Simulation summary

Formula, Space group, Method, Cell parameter a [angstrom], Unit cell dimension c [angstrom], D_calc [g/cc], Mean nearest-neighbour distance [angstrom], Mean N–neighbor distance (6 nearest neighbors) [angstrom]
Ti3ZnN, R-3m, DFT (r2SCAN), 5.779, 7.076, 5.428, 2.212, 2.043